Relaxed structures from a DFT study of Si on C's site near the interface of nitrided SiO2 on 4H-SiC(11-20)

They can include metastable forms and reference structures, such as a clean host or a free molecule. Learned potentials proposed many of the starting structures, and made any amorphous part.

A periodic cell (C67H4N12O60Si108, charge +1, net moment 1 μB), relaxed in HSE06:
251
Lattice="10.6618 0 0 0 10.0772 0 0.2082 1.0451 27.3764" pbc="T T T"
Si 2.61 0.215 0.534
C 2.717 2.132 0.521
Si 0.947 2.883 0.622
Si 8.039 0.409 0.722
Si 9.955 5.377 0.664
Si 6.248 7.817 0.698
Si 0.916 7.855 0.719
C 6.326 9.684 0.697
Si 6.275 2.849 0.785
N 0.879 4.64 0.843
Si 4.6 5.25 0.779
N 1.009 9.609 0.835
N 7.86 2.152 0.924
N 6.221 4.604 0.91
N 4.645 7.03 0.89
N 10.025 7.132 0.864
Si 3.51 7.878 1.908
C 0.06 2.128 2.128
C 8.955 4.665 2.12
C 7.29 7.16 2.103
C 3.61 9.721 2.077
C 8.987 9.7 2.149
Si 0.092 0.243 2.167
Si 5.405 0.268 2.183
C 5.356 2.135 2.24
Si 3.573 2.687 2.168
Si 8.933 2.778 2.176
C 3.565 4.561 2.176
Si 1.821 5.249 2.192
Si 7.188 5.266 2.205
C 1.849 7.145 2.187
Si 9.034 7.798 2.152
Si 2.712 0.222 3.714
Si 8.125 0.278 3.734
C 2.698 2.106 3.72
Si 0.927 2.75 3.724
C 0.947 4.649 3.746
Si 9.832 5.28 3.726
C 9.844 7.182 3.741
Si 6.575 7.902 3.687
C 0.946 9.682 3.737
C 6.345 9.754 3.719
C 8.112 2.151 3.751
Si 6.312 2.714 3.764
C 6.334 4.586 3.757
Si 4.494 4.976 3.753
Si 4.542 7.153 3.772
Si 0.959 7.796 3.759
Si 0.073 0.242 5.294
Si 5.407 0.237 5.282
C 0.066 2.134 5.278
C 5.388 2.123 5.287
Si 3.588 2.698 5.304
Si 8.957 2.765 5.299
C 3.583 4.568 5.323
C 8.953 4.653 5.275
Si 1.823 5.259 5.301
Si 7.176 5.268 5.29
C 1.77 7.165 5.328
C 7.224 7.172 5.288
Si 8.99 7.799 5.305
C 8.962 9.687 5.28
C 3.592 9.752 5.3
Si 3.457 7.908 5.5
C 8.051 2.138 6.824
Si 0.935 2.76 6.835
Si 6.272 2.759 6.826
C 0.937 4.645 6.832
C 6.273 4.654 6.821
Si 4.49 5.26 6.832
Si 9.828 5.279 6.831
C 9.823 7.171 6.848
Si 6.283 7.8 6.814
C 0.941 9.685 6.839
C 6.28 9.682 6.811
Si 8.06 10.32 6.823
Si 2.703 0.269 6.86
C 2.702 2.134 6.852
C 4.498 7.168 6.867
Si 0.911 7.797 6.866
C 7.158 7.174 8.347
C 5.378 2.138 8.351
C 10.706 2.133 8.363
Si 3.602 2.763 8.383
Si 8.931 2.758 8.375
C 3.604 4.649 8.368
C 8.933 4.646 8.358
Si 1.827 5.276 8.371
Si 7.16 5.282 8.365
C 1.836 7.172 8.366
Si 3.608 7.799 8.412
Si 8.93 7.798 8.372
C 3.608 9.687 8.37
C 8.938 9.687 8.36
Si 5.386 10.32 8.355
Si 10.711 10.32 8.386
C 2.707 2.135 9.917
C 8.037 2.136 9.907
Si 0.927 2.754 9.909
Si 6.262 2.763 9.892
C 0.933 4.642 9.896
C 6.269 4.651 9.894
Si 4.497 5.28 9.906
Si 9.819 5.274 9.904
C 4.509 7.176 9.923
C 9.834 7.17 9.889
Si 0.948 7.795 9.904
Si 6.282 7.802 9.891
C 0.943 9.685 9.924
C 6.275 9.688 9.878
Si 2.718 10.318 9.923
Si 8.05 10.32 9.904
C 5.376 2.148 11.415
C 10.698 2.128 11.436
C 8.919 4.64 11.44
C 3.614 4.656 11.432
Si 1.829 5.267 11.431
Si 7.148 5.286 11.437
C 1.848 7.174 11.413
C 7.177 7.182 11.409
Si 8.961 7.8 11.427
C 8.937 9.691 11.436
Si 5.395 10.324 11.415
Si 8.915 2.746 11.462
Si 3.587 2.764 11.463
Si 3.626 7.799 11.464
C 3.609 9.696 11.457
Si 10.713 10.309 11.48
C 9.889 7.17 12.946
C 6.292 9.692 12.945
C 2.66 2.145 13.034
C 8.014 2.127 13.031
Si 0.884 2.72 13.006
Si 6.246 2.771 12.972
C 0.926 4.624 12.966
C 6.262 4.661 13.007
Si 4.477 5.29 12.994
Si 9.841 5.284 12.952
C 4.553 7.172 13.014
Si 0.993 7.789 12.969
Si 6.318 7.798 12.969
Si 2.702 10.339 13.005
Si 8.068 10.299 13.007
C 0.948 9.678 13.072
N 5.216 2.141 14.237
N 2.015 7.105 14.223
N 10.566 2.003 14.308
N 3.484 4.625 14.297
N 7.326 7.137 14.255
N 9.009 9.578 14.334
Si 1.878 5.373 14.398
Si 8.934 7.817 14.423
Si 5.343 10.459 14.365
Si 8.988 2.768 14.526
Si 3.64 2.875 14.463
C 8.996 4.67 14.533
Si 7.241 5.382 14.454
Si 3.585 7.824 14.477
C 3.647 9.689 14.474
Si 10.593 10.331 14.559
H 3.141 10.045 15.381
O 6.34 10.124 15.577
O 0.913 5.16 15.709
O 9.641 7.112 15.728
H 8.41 2.273 15.792
O 6.459 4.941 15.793
Si 9.978 5.506 15.903
O 4.169 7.324 15.902
O 3.153 2.526 15.989
O 0.437 9.905 16.071
O 4.157 4.684 17.108
Si 5.736 5.055 17.215
Si 6.381 10.019 17.159
Si 3.339 3.328 17.405
O 9.542 5.068 17.395
Si 4.629 7.596 17.423
O 5.123 9.12 17.609
O 7.754 9.337 17.592
Si 0.528 9.975 17.706
O 6.4 1.414 17.768
O 5.833 6.568 17.753
O 0.405 1.446 18.111
O 1.903 3.581 18.066
O 6.409 4.003 18.229
O 1.941 9.42 18.258
O 4.222 2.517 18.501
O 3.422 7.332 18.458
O 10.066 9.162 18.553
Si 5.829 2.575 18.702
Si 0.944 2.669 18.994
Si 9.873 5.025 18.973
Si 8.519 9.29 19.005
O 0.434 6.037 19.313
Si 2.735 8.501 19.331
O 10.317 3.538 19.418
O 7.898 8.03 19.796
O 8.618 5.495 19.89
O 8.259 10.594 19.939
O 3.93 9.312 20.05
O 6.309 2.345 20.21
O 1.807 2.172 20.263
O 1.785 7.9 20.497
Si 0.661 6.779 20.735
Si 8.437 6.863 20.755
Si 7.201 1.216 20.948
O 9.903 7.387 21.232
O 6.134 10.165 21.438
Si 4.556 9.786 21.452
Si 2.35 1.843 21.726
O 3.731 1.036 21.829
O 1.039 5.705 21.895
O 7.468 6.622 22.017
O 8.047 1.967 22.113
O 1.17 0.994 22.457
O 4.312 8.595 22.519
O 2.663 3.17 22.606
O 9.682 4.114 22.653
O 7.002 4.222 22.937
Si 8.322 3.278 23.025
Si 0.187 5.149 23.155
Si 6.845 5.8 23.272
O 5.312 6.316 23.543
Si 4.952 7.892 23.811
O 10.199 6.357 23.983
O 6.403 8.54 24.044
Si 1.024 10.86 24.045
Si 2.333 3.393 24.167
O 1.213 4.533 24.234
O 10.144 10.737 24.44
O 1.893 9.591 24.505
O 8.57 2.786 24.559
O 7.694 5.993 24.652
O 1.679 2.057 24.804
O 7.571 10.518 25.032
O 3.618 3.752 25.069
Si 9.102 6.654 25.101
O 4.019 8.24 25.109
O 8.897 8.254 25.054
Si 8.896 1.342 25.183
Si 7.443 8.929 25.18
Si 2.855 9.181 25.721
Si 4.057 4.001 26.591
O 9.531 6.119 26.575
O 6.904 8.394 26.606
O 3.395 10.489 26.597
O 9.179 1.339 26.772
O 5.602 3.481 26.836
H 0.4 3.616 26.774
O 4.129 5.626 26.833
O 1.923 8.378 26.783
H 6.001 11.07 27.178

A periodic cell (C67H4N12O60Si108), relaxed in HSE06:
251
Lattice="10.6618 0 0 0 10.0772 0 0.2082 1.0451 27.3764" pbc="T T T"
Si 2.603 0.209 0.544
C 2.706 2.135 0.516
Si 0.941 2.886 0.624
Si 8.021 0.401 0.731
Si 9.942 5.384 0.664
Si 6.218 7.8 0.696
Si 0.894 7.851 0.719
C 6.314 9.675 0.7
Si 6.267 2.849 0.792
N 0.864 4.641 0.839
Si 4.593 5.274 0.755
N 4.624 7.032 0.786
N 9.988 7.137 0.847
N 0.991 9.612 0.827
N 7.853 2.147 0.926
N 6.215 4.602 0.905
Si 3.542 7.838 1.956
C 0.056 2.127 2.13
C 8.946 4.663 2.119
C 1.821 7.152 2.15
C 7.27 7.159 2.115
C 3.592 9.723 2.055
Si 0.087 0.238 2.165
Si 5.384 0.257 2.185
C 5.35 2.132 2.244
Si 3.569 2.697 2.166
Si 8.928 2.776 2.177
C 3.563 4.571 2.165
Si 1.817 5.265 2.181
Si 7.176 5.268 2.206
Si 9.014 7.792 2.153
C 8.979 9.698 2.152
Si 2.719 0.211 3.7
Si 8.116 0.271 3.734
C 2.698 2.105 3.721
Si 0.93 2.751 3.721
C 0.947 4.649 3.743
Si 4.491 5.009 3.748
Si 9.832 5.281 3.722
C 9.845 7.181 3.741
Si 0.971 7.788 3.741
Si 6.552 7.882 3.719
C 0.947 9.679 3.736
C 6.339 9.749 3.725
C 8.108 2.148 3.754
Si 6.306 2.717 3.765
C 6.329 4.586 3.761
Si 4.516 7.184 3.757
Si 0.077 0.238 5.288
Si 5.404 0.233 5.279
C 0.067 2.133 5.28
C 5.388 2.121 5.293
Si 3.59 2.702 5.3
Si 8.958 2.763 5.295
C 3.586 4.569 5.324
C 8.954 4.65 5.276
Si 1.829 5.263 5.294
Si 7.177 5.272 5.287
C 1.783 7.166 5.328
C 7.246 7.171 5.308
Si 8.997 7.794 5.308
C 3.594 9.747 5.305
C 8.965 9.685 5.283
Si 3.5 7.885 5.51
C 8.053 2.136 6.827
Si 0.939 2.759 6.83
Si 6.273 2.759 6.823
C 0.941 4.644 6.833
C 6.275 4.653 6.825
Si 4.491 5.267 6.832
Si 9.833 5.279 6.826
Si 6.285 7.793 6.819
C 0.945 9.684 6.842
C 6.282 9.68 6.816
Si 8.062 10.317 6.819
Si 2.709 0.264 6.852
C 2.704 2.132 6.856
C 4.502 7.168 6.914
C 9.837 7.17 6.856
Si 0.926 7.793 6.859
C 5.381 2.136 8.355
C 10.709 2.132 8.366
Si 3.604 2.761 8.38
Si 8.934 2.756 8.371
C 3.607 4.647 8.374
C 8.936 4.645 8.361
Si 1.831 5.276 8.368
Si 7.162 5.282 8.363
C 1.843 7.171 8.374
C 7.166 7.173 8.358
Si 3.618 7.795 8.425
Si 8.938 7.796 8.37
C 3.611 9.687 8.377
C 8.941 9.686 8.364
Si 5.389 10.318 8.353
Si 10.715 10.317 8.38
C 2.709 2.134 9.922
C 8.04 2.135 9.91
Si 0.93 2.752 9.906
Si 6.264 2.762 9.89
C 0.937 4.641 9.9
C 6.272 4.651 9.899
Si 4.499 5.28 9.907
Si 9.822 5.273 9.901
C 4.514 7.176 9.945
C 9.838 7.169 9.896
Si 0.953 7.793 9.902
Si 6.286 7.8 9.894
C 0.946 9.684 9.928
C 6.278 9.688 9.883
Si 2.722 10.317 9.921
Si 8.054 10.319 9.901
C 5.379 2.147 11.419
C 10.7 2.127 11.439
C 8.922 4.639 11.443
C 3.617 4.655 11.438
Si 1.832 5.266 11.429
Si 7.151 5.285 11.435
C 1.851 7.173 11.42
C 7.181 7.181 11.417
Si 8.965 7.799 11.427
C 8.94 9.691 11.44
Si 5.397 10.323 11.413
Si 8.917 2.745 11.46
Si 3.59 2.764 11.461
Si 3.631 7.798 11.471
C 3.611 9.695 11.463
Si 10.716 10.308 11.478
C 6.295 9.692 12.95
C 2.662 2.144 13.038
C 8.016 2.126 13.034
Si 0.886 2.72 13.005
Si 6.248 2.77 12.971
C 0.928 4.623 12.97
C 6.264 4.661 13.011
Si 4.479 5.289 12.996
Si 9.843 5.283 12.951
C 4.556 7.171 13.026
C 9.892 7.17 12.952
Si 0.997 7.788 12.97
Si 6.321 7.796 12.972
Si 2.704 10.338 13.005
Si 8.071 10.298 13.005
C 0.95 9.677 13.076
N 5.219 2.142 14.242
N 2.016 7.105 14.231
N 10.569 2.003 14.313
N 3.487 4.624 14.304
N 7.329 7.138 14.263
N 9.011 9.577 14.339
Si 1.88 5.372 14.398
Si 8.938 7.816 14.424
Si 5.345 10.459 14.363
Si 8.99 2.767 14.524
Si 3.641 2.875 14.462
C 8.998 4.669 14.535
Si 7.244 5.382 14.454
Si 3.587 7.823 14.48
C 3.648 9.689 14.479
Si 10.595 10.331 14.557
H 3.143 10.047 15.384
O 6.339 10.125 15.581
O 0.915 5.16 15.713
O 9.643 7.112 15.733
H 8.413 2.275 15.793
O 6.465 4.943 15.799
Si 9.979 5.505 15.901
O 4.168 7.328 15.911
O 3.156 2.526 15.992
O 0.438 9.908 16.075
O 4.16 4.687 17.113
Si 5.74 5.057 17.217
Si 6.384 10.021 17.161
Si 3.342 3.329 17.404
O 9.544 5.067 17.395
Si 4.632 7.598 17.429
O 5.129 9.121 17.619
O 7.759 9.342 17.592
Si 0.531 9.979 17.706
O 6.402 1.416 17.771
O 5.835 6.569 17.759
O 0.411 1.449 18.116
O 1.907 3.585 18.067
O 6.41 4.005 18.233
O 1.943 9.42 18.26
O 4.224 2.519 18.502
O 3.425 7.334 18.466
O 10.069 9.168 18.557
Si 5.83 2.577 18.704
Si 0.951 2.673 18.998
Si 9.876 5.029 18.972
Si 8.521 9.294 19.006
O 0.436 6.045 19.308
Si 2.738 8.504 19.337
O 10.322 3.543 19.419
O 7.899 8.031 19.792
O 8.621 5.499 19.889
O 8.259 10.597 19.94
O 3.932 9.317 20.052
O 6.31 2.346 20.211
O 1.816 2.178 20.263
O 1.785 7.902 20.498
Si 0.661 6.78 20.735
Si 8.437 6.866 20.756
Si 7.201 1.219 20.953
O 9.903 7.394 21.226
O 6.134 10.167 21.437
Si 4.556 9.785 21.459
Si 2.35 1.847 21.732
O 3.73 1.035 21.829
O 1.036 5.7 21.886
O 7.464 6.627 22.012
O 8.049 1.971 22.11
O 1.162 1.002 22.45
O 4.319 8.587 22.514
O 2.67 3.174 22.605
O 9.691 4.105 22.648
O 7.008 4.228 22.923
Si 8.325 3.281 23.029
Si 0.192 5.145 23.154
Si 6.843 5.804 23.272
O 5.309 6.315 23.534
Si 4.941 7.888 23.823
O 10.194 6.351 23.969
Si 1.021 10.864 24.044
O 6.388 8.535 24.064
Si 2.342 3.395 24.171
O 1.228 4.543 24.226
O 10.14 10.75 24.433
O 1.899 9.598 24.482
O 8.566 2.792 24.559
O 7.696 5.991 24.644
O 1.67 2.066 24.793
O 8.902 8.256 25.003
O 7.571 10.52 25
O 3.629 3.74 25.065
Si 9.104 6.658 25.096
O 3.988 8.231 25.096
Si 8.89 1.345 25.186
Si 7.452 8.932 25.182
Si 2.834 9.182 25.727
Si 4.053 3.994 26.599
O 9.53 6.121 26.562
O 6.974 8.401 26.62
O 3.37 10.496 26.581
O 9.159 1.334 26.772
O 5.598 3.471 26.839
H 0.388 3.614 26.779
O 4.13 5.617 26.815
O 1.866 8.386 26.75
H 5.984 11.068 27.185

A periodic cell (C135H8N24O120Si215, charge +2), relaxed in HSE06:
502
Lattice="10.6618 10.0772 0 -10.6618 10.0772 0 0.2082 1.0451 27.3764" pbc="T T T"
Si 2.571 10.341 0.533
C 2.707 12.257 0.542
Si 0.942 2.869 0.64
Si -8.015 10.234 0.591
C -7.945 12.187 0.563
Si 0.936 12.987 0.638
Si -0.739 5.377 0.665
Si -4.466 7.818 0.712
Si 0.819 7.874 0.703
C -4.36 9.691 0.708
C 6.322 9.705 0.744
Si -2.655 10.485 0.729
Si 8.045 10.502 0.746
Si -0.7 15.463 0.695
N 0.857 4.639 0.85
Si 6.26 7.855 0.823
N 0.976 9.627 0.836
Si -4.399 12.924 0.811
Si 6.264 12.946 0.786
Si 4.594 15.376 0.786
Si 0.986 17.913 0.772
N -4.45 4.612 0.908
Si 4.582 5.204 0.899
N -6.032 7.042 0.922
N -0.726 7.141 0.861
N -9.636 9.597 0.862
N -2.816 12.235 0.934
N 7.848 12.238 0.933
N 0.881 14.733 0.868
N -0.595 17.209 0.894
N -4.453 14.692 0.962
N 4.662 7.029 1.353
Si 3.307 8.011 1.972
C 0.047 2.129 2.14
C -1.73 4.677 2.125
C 7.35 7.165 2.139
C -7.036 9.654 2.135
C 3.571 9.797 2.081
C 0.046 12.213 2.138
C -1.703 14.736 2.148
Si 0.106 0.239 2.178
Si -1.743 2.792 2.184
C 3.526 4.529 2.239
Si 1.782 5.242 2.202
Si -3.503 5.289 2.207
C -3.471 7.172 2.162
C 1.746 7.152 2.171
Si -7 7.75 2.223
Si -1.714 7.798 2.178
C -1.706 9.697 2.155
C 8.995 9.712 2.167
Si -5.279 10.321 2.211
Si 0.054 10.332 2.173
Si 5.393 10.385 2.209
Si -7.107 12.729 2.201
Si -1.743 12.846 2.192
Si 3.578 12.843 2.198
C 3.588 14.727 2.224
Si -3.454 15.34 2.243
Si 1.828 15.357 2.216
C 1.897 17.231 2.235
Si -1.577 17.885 2.173
C -5.316 12.204 2.261
C 5.344 12.244 2.253
Si 4.668 7.061 3.445
Si 0.917 2.738 3.732
Si -0.854 5.282 3.73
C -0.859 7.183 3.744
Si -4.364 7.792 3.744
Si 0.896 7.807 3.75
Si 6.637 7.925 3.731
C -4.369 9.682 3.739
C 0.928 9.693 3.734
C 6.346 9.767 3.728
Si -7.936 10.269 3.725
Si -2.585 10.305 3.742
Si 2.684 10.353 3.711
Si 8.127 10.381 3.741
C -7.977 12.16 3.745
C 2.69 12.223 3.728
Si 0.914 12.843 3.73
Si -0.819 15.359 3.743
C 0.924 4.644 3.753
C -4.373 4.667 3.767
Si 4.489 4.918 3.797
C -6.138 7.173 3.779
C -9.712 9.679 3.75
C -2.57 12.194 3.761
C 8.085 12.262 3.758
Si -4.354 12.771 3.78
Si 6.281 12.859 3.771
C -4.325 14.649 3.785
C 0.947 14.726 3.758
Si 4.499 15.355 3.77
C -0.792 17.26 3.761
Si 0.989 17.867 3.768
C 3.61 9.726 5.241
C 0.055 2.132 5.283
Si -1.713 2.773 5.303
C 3.572 4.555 5.338
C -1.721 4.658 5.28
Si 1.814 5.244 5.292
Si -3.497 5.284 5.301
C -3.489 7.175 5.284
C 1.794 7.159 5.27
C 7.258 7.171 5.3
Si -7.029 7.787 5.307
Si -1.725 7.796 5.294
C -7.041 9.673 5.277
C -1.714 9.68 5.284
C 8.965 9.693 5.281
Si -10.581 10.315 5.295
Si -5.262 10.294 5.287
Si 0.052 10.322 5.29
Si 5.418 10.335 5.277
C -5.278 12.187 5.299
C 0.058 12.21 5.279
C 5.385 12.218 5.287
Si -7.078 12.75 5.311
Si -1.713 12.829 5.3
Si 3.605 12.843 5.281
C -1.705 14.72 5.281
C 3.613 14.722 5.296
Si -3.472 15.34 5.305
Si 1.838 15.351 5.297
C 1.859 17.244 5.3
Si -1.64 17.879 5.313
Si 3.458 7.901 5.391
C 4.51 7.162 6.738
Si 0.941 2.744 6.83
C -4.383 4.648 6.83
C 0.939 4.638 6.826
Si 4.497 5.246 6.821
Si -0.834 5.276 6.826
C -6.148 7.168 6.839
C -0.835 7.17 6.822
Si -4.378 7.793 6.826
Si 0.918 7.8 6.839
Si 6.304 7.805 6.795
C -9.708 9.676 6.834
C -4.378 9.679 6.82
C 0.95 9.686 6.82
C 6.284 9.687 6.802
Si -7.936 10.293 6.835
Si -2.606 10.315 6.826
Si 2.712 10.346 6.83
Si 8.069 10.323 6.822
C -7.954 12.177 6.846
C -2.61 12.21 6.829
C 2.72 12.221 6.819
C 8.052 12.215 6.827
Si -4.388 12.826 6.831
Si 0.942 12.839 6.824
Si 6.276 12.841 6.829
C -4.384 14.725 6.825
C 0.952 14.721 6.827
Si -0.817 15.353 6.829
Si 4.504 15.353 6.836
C -0.792 17.245 6.838
Si 0.975 17.867 6.838
C -3.486 7.17 8.35
C 1.843 7.168 8.334
C 7.172 7.173 8.328
C 3.616 9.686 8.338
Si 5.396 10.322 8.347
C 5.384 12.211 8.349
C 0.051 2.127 8.359
Si -1.723 2.755 8.373
C -1.721 4.643 8.357
C 3.609 4.645 8.355
Si -3.494 5.279 8.366
Si 1.832 5.269 8.36
Si -7.034 7.791 8.379
Si -1.718 7.796 8.363
Si 3.607 7.803 8.352
C -7.043 9.678 8.367
C -1.713 9.684 8.356
C 8.949 9.683 8.354
Si -5.27 10.314 8.357
Si 0.057 10.319 8.376
C -5.278 12.21 8.354
C 0.055 12.209 8.354
Si -7.055 12.824 8.374
Si -1.722 12.833 8.372
Si 3.612 12.84 8.37
C -1.719 14.722 8.355
C 3.614 14.723 8.363
Si -3.492 15.355 8.363
Si 1.839 15.352 8.367
C 1.856 17.245 8.361
Si -1.705 17.872 8.357
Si 0.064 20.388 8.378
Si 0.936 2.748 9.903
C -4.384 4.647 9.894
C 0.942 4.639 9.887
Si -0.834 5.271 9.898
Si 4.505 5.274 9.89
C -6.141 7.173 9.907
C -0.814 7.167 9.879
C 4.518 7.173 9.867
Si -4.369 7.798 9.888
Si 0.959 7.793 9.886
Si 6.295 7.8 9.872
C -9.709 9.68 9.92
C -4.377 9.686 9.879
C 0.953 9.681 9.911
C 6.283 9.686 9.867
Si -7.933 10.31 9.913
Si -2.602 10.317 9.9
Si 2.727 10.316 9.904
Si 8.061 10.317 9.896
C -7.947 12.208 9.912
C -2.615 12.21 9.904
C 2.716 12.208 9.903
C 8.045 12.209 9.903
Si -4.391 12.836 9.891
Si 0.936 12.829 9.901
Si 6.271 12.838 9.889
C -4.384 14.726 9.889
C 0.943 14.717 9.892
Si -0.833 15.349 9.9
Si 4.506 15.356 9.9
C -0.817 17.244 9.881
Si 0.963 17.868 9.892
C 0.044 2.125 11.43
C -1.734 4.637 11.435
C 3.624 4.655 11.419
Si -3.506 5.283 11.434
Si 1.838 5.264 11.42
C -3.474 7.179 11.406
C 1.859 7.171 11.393
C 7.183 7.18 11.394
Si -1.69 7.797 11.419
Si 3.636 7.797 11.431
C -1.714 9.689 11.431
C 3.618 9.692 11.435
C 8.945 9.689 11.429
Si -5.258 10.321 11.412
Si 5.404 10.323 11.404
C -5.277 12.223 11.413
C 0.045 12.202 11.428
C 5.384 12.222 11.409
C -1.735 14.715 11.437
C 3.622 14.73 11.426
Si 1.838 15.342 11.426
Si -3.506 15.36 11.431
C 1.857 17.248 11.406
Si -1.691 17.874 11.417
Si -1.738 2.743 11.457
Si -7.024 7.795 11.451
C -7.044 9.693 11.451
Si 0.06 10.307 11.472
Si -7.065 12.838 11.455
Si -1.738 12.821 11.458
Si 3.596 12.84 11.452
Si 0.06 20.383 11.475
Si -0.812 5.281 12.946
C -0.762 7.168 12.937
C -4.36 9.691 12.944
C 6.3 9.691 12.934
C -0.766 17.246 12.939
Si 0.893 2.717 12.999
C 0.935 4.622 12.957
Si 4.486 5.287 12.981
C -6.1 7.17 13.009
C 4.561 7.17 12.987
Si -4.334 7.795 12.966
Si 1.004 7.787 12.954
Si 6.327 7.796 12.954
Si -7.951 10.336 12.998
Si -2.584 10.297 13.002
Si 2.71 10.336 12.988
Si 8.076 10.298 12.999
C -7.993 12.221 13.027
C -2.638 12.202 13.028
C 2.668 12.219 13.022
C 8.022 12.202 13.025
Si -4.407 12.846 12.969
Si 0.893 12.795 12.998
Si 6.254 12.847 12.967
C -4.392 14.736 13
C 0.932 14.698 12.962
C 6.27 14.736 13.005
Si -0.815 15.36 12.95
Si 4.485 15.365 12.989
Si 1.002 17.865 12.961
C 0.957 9.675 13.062
C 0.955 19.753 13.069
N 2.025 7.102 14.205
N -5.438 12.217 14.236
N 5.222 12.216 14.231
N -3.33 17.214 14.243
N 2.021 17.18 14.216
N -0.088 2.002 14.302
N 3.495 4.625 14.286
N -3.324 7.135 14.251
N -1.642 9.575 14.328
N 9.015 9.577 14.326
N -0.086 12.078 14.301
N 3.49 14.699 14.291
Si 1.888 5.371 14.388
Si -1.716 7.814 14.416
Si -5.311 10.456 14.363
Si 5.35 10.456 14.354
Si 1.883 15.448 14.394
Si -3.417 15.459 14.449
Si -1.721 17.894 14.413
Si -1.665 2.767 14.521
C -1.657 4.668 14.528
Si -3.413 5.381 14.453
Si -7.071 7.822 14.472
Si 3.594 7.822 14.456
C -7.008 9.687 14.469
C 3.655 9.686 14.456
Si -1.664 12.844 14.523
Si 3.645 12.95 14.454
Si -7.014 12.952 14.458
C -1.661 14.747 14.534
Si -0.059 10.329 14.555
Si -0.063 20.408 14.557
H -7.514 10.043 15.375
H 3.145 10.04 15.361
O -4.318 10.12 15.578
O 6.342 10.118 15.569
O 0.924 5.16 15.7
O -1.008 7.111 15.72
O 0.916 15.24 15.706
O -1.016 17.194 15.72
O -4.195 4.945 15.793
H -2.24 12.346 15.789
H 8.418 12.349 15.786
O -4.208 15.025 15.786
Si -0.673 5.504 15.896
O -6.5 7.325 15.904
O 4.171 7.326 15.886
Si -0.68 15.589 15.905
O -7.511 12.608 15.983
O 3.151 12.602 15.979
O 0.439 9.909 16.073
O 0.43 19.99 16.077
O 4.149 4.687 17.104
O 4.156 14.76 17.098
Si -4.286 10.019 17.162
Si 6.373 10.02 17.152
Si -4.934 15.137 17.207
Si 5.734 15.134 17.211
O -1.111 5.065 17.387
Si -6.04 7.598 17.427
Si 4.621 7.601 17.413
Si -7.329 13.405 17.403
Si 3.333 13.406 17.394
O -1.114 15.17 17.404
O -5.547 9.123 17.609
O 5.11 9.128 17.6
O -2.916 9.338 17.603
O 7.742 9.333 17.591
O 5.823 6.573 17.745
Si 0.522 9.98 17.71
Si 0.518 20.051 17.713
O -4.836 6.569 17.753
O -4.264 11.494 17.766
O 6.394 11.494 17.757
O 0.403 1.44 18.136
O 1.9 3.571 18.075
O 0.402 11.529 18.116
O 1.897 13.664 18.053
O -4.258 14.086 18.219
O 6.401 14.081 18.228
O -8.732 9.412 18.26
O 1.931 9.423 18.269
O 3.414 7.339 18.449
O -6.442 12.596 18.497
O 4.213 12.593 18.491
O 3.419 17.413 18.47
O -0.605 9.171 18.558
O -0.611 19.237 18.556
Si -4.835 12.658 18.696
Si 5.82 12.651 18.695
Si 0.941 2.668 19.013
Si -0.792 5.025 18.968
Si -2.151 9.298 19.016
Si 8.502 9.286 19.006
Si 0.939 12.759 18.99
Si -0.796 15.117 18.985
O 0.433 6.035 19.31
Si -7.933 8.505 19.341
Si 2.728 8.499 19.336
O 0.427 16.122 19.344
O -0.353 3.54 19.42
O -0.353 13.625 19.414
O -2.773 8.038 19.809
O -2.789 18.104 19.796
O -2.05 5.501 19.877
O -2.41 10.603 19.949
O 8.237 10.587 19.942
O -2.052 15.58 19.906
O -6.74 9.325 20.055
O 3.918 9.311 20.064
O -4.355 12.436 20.205
O 6.291 12.415 20.204
O -8.872 12.266 20.299
O 1.802 12.281 20.266
O 1.784 7.887 20.502
O 1.774 17.992 20.509
Si 0.655 6.769 20.736
Si -2.232 6.861 20.755
Si -2.246 16.949 20.767
Si 0.641 16.882 20.759
Si -3.47 11.31 20.953
Si 7.18 11.29 20.95
O -0.764 7.384 21.229
O -0.785 17.493 21.239
O -4.541 10.188 21.446
Si -6.117 9.795 21.461
Si 4.529 9.801 21.466
O 6.11 10.169 21.454
Si 2.332 11.953 21.734
O -6.953 11.111 21.848
O 3.706 11.132 21.833
Si -8.332 11.923 21.764
O 1.019 5.689 21.895
O 1.003 15.831 21.944
O -3.198 6.605 22.016
O -3.212 16.713 22.037
O 8.028 12.038 22.113
O -2.625 12.072 22.114
O -6.346 8.594 22.518
O 4.276 8.621 22.547
O -9.514 11.076 22.495
O 1.143 11.11 22.459
O 2.638 13.277 22.622
O -1.003 4.106 22.673
O -8.009 13.24 22.656
O -1.019 14.241 22.693
O -3.698 14.313 22.945
Si 8.301 13.34 23.039
Si -2.372 13.379 23.04
O 6.985 14.289 22.955
Si 0.162 5.149 23.16
Si 0.145 15.279 23.2
Si -3.828 5.794 23.276
Si -3.849 15.889 23.286
O -5.359 6.315 23.541
O 5.277 6.33 23.55
Si -5.714 7.892 23.816
Si 4.902 7.899 23.833
O -0.485 6.37 23.971
Si 0.99 10.899 24.046
O -0.515 16.483 24.038
O -4.26 8.531 24.053
O 6.35 8.544 24.097
Si -9.661 10.852 24.085
Si 2.295 3.399 24.21
Si 2.302 13.507 24.182
O 1.179 4.543 24.251
O 1.18 14.646 24.26
O -0.549 10.766 24.44
O -8.767 9.601 24.541
O 1.86 9.627 24.503
O 10.114 10.691 24.465
O 8.544 12.82 24.563
O -2.135 12.877 24.572
O -2.979 5.992 24.655
O -3.012 16.066 24.678
O -9.034 12.145 24.842
O 1.648 12.166 24.814
O -3.115 10.519 25.041
Si -1.574 6.658 25.101
O -6.645 8.24 25.109
O 3.957 8.238 25.132
O -1.776 8.259 25.068
O 7.521 10.503 25.129
O -7.098 13.873 25.125
O 3.59 13.855 25.084
Si -3.234 8.929 25.201
Si -1.8 11.432 25.192
Si 8.871 11.385 25.209
Si -1.616 16.724 25.171
O -1.881 18.315 25.246
Si 7.329 8.921 25.288
Si 2.798 9.2 25.725
Si -7.796 9.18 25.754
O -1.134 6.108 26.567
O -3.762 8.399 26.629
O -7.252 10.492 26.612
O 3.364 10.486 26.626
Si -6.632 14.099 26.641
Si 4.045 14.111 26.602
O -1.162 16.167 26.627
O 6.64 8.406 26.679
H 0.41 3.605 26.784
O 1.855 8.399 26.781
O -1.508 11.427 26.781
O 9.175 11.417 26.795
O 5.583 13.564 26.845
H 0.392 13.717 26.789
O 4.124 15.727 26.848
O 1.937 18.444 26.802
O 4.109 5.663 26.918
O -5.076 13.6 26.853
H -4.696 11.081 27.197
H 6 11.052 27.21
